First-principles data

DFT (r2SCAN) predicts that ThCr2Si2(112) surface (space group I4/mmm) has an electron work function of 4.1 eV.

DFT (r2SCAN) gives the (211) surface of RhCuZn2 (space group Fm-3m) an electron work function of 4.5 eV.

DFT (r2SCAN) predicts that the (013) surface of TaRhCu (space group Pnma) has an electron work function of 4.6 eV.

DFT (r2SCAN) predicts that SmGdCrNiSi4(100) surface (space group Pmmn) has an electron work function of 4.1 eV.

DFT (r2SCAN) predicts that the (110) surface of ClF6 (space group Im-3m) (another cut) has an electron work function of 8.1 eV.

DFT (r2SCAN) gives MnFe6(11-20) surface (space group P-6m2) an electron work function of 4.0 eV.

DFT (r2SCAN) gives Mn3Fe(01-15) surface (space group R-3m) an electron work function of 4.3 eV.

DFT (r2SCAN) gives MnIrSi(100) surface (space group Pnma) an electron work function of 3.9 eV.

DFT (r2SCAN) gives the (021) surface of Mn2Co3Al (space group Cmmm) an electron work function of 4.0 eV.

DFT (r2SCAN) gives Y2NiIr(20-1) surface (space group P2_1/m) (no spin) an electron work function of 3.0 eV.

DFT (r2SCAN) gives PtHg(510) surface (space group C2/m) an electron work function of 4.9 eV.

DFT (r2SCAN) gives Cd4TlBiAs4(101) surface (space group P2/m) an electron work function of 4.1 eV.